First-principles data

crystal	space group	case	method	remark	magnetization M [μB/atom]
NiCo2Pt12	No. 87	-	GGA-PBEsol	-	0.49
VCsI3	No. 194	(10-10) slab, 6.9 Å slab	GGA-PBEsol	not the ground state	0.60
Pt2Co	No. 189	(10-10) slab, 18.9 Å slab	HSE	-	1.00
V	-	(111)-oriented film, approximately 8 Å thick, with Ti on the outermost V sites	GGA-PBEsol	-	0.17
CeTeCl	P4/nmm	-	HSE	-	0.33
Pd7Fe5	No. 12	(100) slab, 19.8 Å slab	r²SCAN+rVV10	-	1.52
CsCl-type NpTe	-	-	HSEsol	-	2.44
Pt2CoZr	No. 139	-	AM05	-	0.35